{"formula": "CaOs2O6", "sg": "P-31m", "xc": "r2SCAN", "electron effective mass [m_e]": 3.70}
{"formula": "Tl2NpGeSe4", "sg": "P2/m", "xc": "r2SCAN+rVV10", "electron effective mass [m_e]": 5.90}
{"formula": "Ba2BiCmO6", "sg": "P2_1/c", "xc": "r2SCAN", "electron effective mass [m_e]": 0.39}
{"formula": "BiIrBr6", "sg": "C2", "xc": "r2SCAN+rVV10", "electron effective mass [m_e]": 1.50}
{"formula": "Cs2CdCrBr6", "sg": "I4/mmm", "xc": "r2SCAN+U+rVV10", "electron effective mass [m_e]": 0.52}
{"formula": "HfTiS6", "sg": "Pm", "xc": "r2SCAN+rVV10", "electron effective mass [m_e]": 0.98}
{"formula": "RbSr2US5", "sg": "Immm", "xc": "r2SCAN+rVV10", "electron effective mass [m_e]": 4.60}
{"formula": "HgNbI6", "sg": "C2/m", "xc": "r2SCAN+rVV10", "electron effective mass [m_e]": 1.60}
{"formula": "C5H8N6O", "sg": "P-1", "xc": "r2SCAN+rVV10", "electron effective mass [m_e]": 3.20}
{"formula": "C14H10CoN8O2", "sg": "C2/m", "xc": "r2SCAN+rVV10", "electron effective mass [m_e]": 23.00}
{"formula": "ScTaNbO6", "sg": "P4_2nm", "xc": "r2SCAN", "electron effective mass [m_e]": 2.20}
{"formula": "Na2TiV2Se6", "sg": "P-1", "xc": "r2SCAN", "electron effective mass [m_e]": 3.60}
{"formula": "LiYb(CN2)2", "sg": "Pbcn", "xc": "r2SCAN", "electron effective mass [m_e]": 7.80}
{"formula": "BaTeCl6", "sg": "C2/m", "xc": "r2SCAN+rVV10", "electron effective mass [m_e]": 0.57}
{"formula": "Rb2TlRuCl6", "sg": "I4/m", "xc": "r2SCAN+rVV10", "electron effective mass [m_e]": 2.10}
{"formula": "LaInS3", "sg": "Pnma", "xc": "r2SCAN", "electron effective mass [m_e]": 0.61}
{"formula": "CsZr2(PO4)3 (CsZP)", "sg": "R-3c", "xc": "r2SCAN", "electron effective mass [m_e]": 5.20}
{"formula": "Ca6Rh5O15", "sg": "R32", "xc": "r2SCAN", "electron effective mass [m_e]": 15.00}
{"formula": "TeO2 (tellurium(IV) oxide)", "sg": "P-1", "xc": "r2SCAN+rVV10", "electron effective mass [m_e]": 0.77}
{"formula": "C6H8ClNO2", "sg": "P-1", "xc": "r2SCAN+rVV10", "electron effective mass [m_e]": 6.30}
{"formula": "K2AgSb", "sg": "Cmcm", "xc": "r2SCAN+rVV10", "electron effective mass [m_e]": 0.41}
{"formula": "RbTl3Np2Se6", "sg": "C2/m", "xc": "r2SCAN+rVV10", "electron effective mass [m_e]": 15.00}
{"formula": "CaPb2Br6", "sg": "R-3m", "xc": "r2SCAN+rVV10", "electron effective mass [m_e]": 0.49}
{"formula": "SnAs2O7", "sg": "P2_1/c", "xc": "r2SCAN", "electron effective mass [m_e]": 0.49}